Calculated properties

formula, system, functional, remark, infrared band strength per cell for out-of-plane polarisation [km/mol]
"OSiMe3/OH-terminated a-SiO2 (2.1 and 2.1 groups/nm², respectively)", "band of the rock of CH3 bonded to Si (the 3rd highest in wavenumber of 3 such; 4 modes per cell), cell covering 1.5 square nanometres", r²SCAN+rVV10, "not checked against measurements; one small patch, and a learned potential made the glass", 0.6